DFT results

sulfur adatom on a clean rhodium (111) surface, areal density of adsorbates: 1.01 nm⁻²; RPBE; shortest adsorbate–surface S–Rh distance: 2.26 Å